Computed values

When W at the Σ11 (113)[1-10] symmetric tilt grain boundary of fcc Cu (substitutional at a Cu site 2.2 Å from the GB plane, one solute per 0.85 nm²) is calculated with r2SCAN (remark: this method missed its lab check), the segregation energy from a substitutional site in bulk Cu (negative if bound) is -0.14 eV. When F segregant at the N-terminated Cu(111)/TiN(111) coincidence interface (solute replacing Cu, d = 1.4 Å from the interface plane, solute density 1/0.66 nm⁻², coincidence cell 4:3, twist 30°, ε(TiN) = -2.4%, -2.4%) is calculated with r2SCAN (remark: not checked against measurements; an idealized interface, with no sites tried inside the TiN), the segregation energy from a substitutional site in bulk Cu (negative if bound) is -0.87 eV. We ran RPBE on Mg impurity at the coincidence-matched Cu(111)/Ta(110) (bcc) heterointerface (interfacial solute density of one atom per 0.78 nm², 14:10 surface cells in coincidence at 10.2°, tantalum layer strained by 3.1% and -2.7%) (remark: not checked against measurements; an idealized interface, with no sites tried inside the Ta) and found that its segregation energy from a substitutional site in bulk Cu (negative if bound) (most stable site) is -0.21 eV. When magnesium at the coincidence-lattice interface of copper (111) with the nitrogen-terminated (0001) face of WC-type TaN (one impurity atom per 0.66 nm², near-coincidence match of 4:3 surface cells, in-plane rotation 30°, misfit accommodated by straining TaN -0.6% and -0.6%) is calculated with RPBE (remark: not checked against measurements; an idealized interface, with no sites tried inside the TaN), the segregation energy from a substitutional site in bulk Cu (negative if bound) (most stable site) is -1.13 eV.